DFT results

PBEsol (partly with r2SCAN force constants) + T-matrix and Boltzmann transport predicts that interstitial Mo in C (Fd-3m) (neutral, 1e20 defects/cm³) (remark: the same calculation in r2SCAN missed its lab check; from a small supercell, whose images affect the defect strongly) has a mean phonon-defect scattering rate from the force-constant change alone (4 THz) of 0.42 ns⁻¹, a mean phonon-defect scattering rate from the force-constant change alone (6 THz) of 2.2 ns⁻¹, a mean phonon-defect scattering rate from the force-constant change alone (8 THz) of 7.3 ns⁻¹, a mean phonon-defect scattering rate from the force-constant change alone (12 THz) of 54 ns⁻¹, a mean phonon-defect scattering rate from the force-constant change alone (16 THz) of 200 ns⁻¹ and a mean phonon-defect scattering rate from the force-constant change alone (24 THz) of 150 ns⁻¹.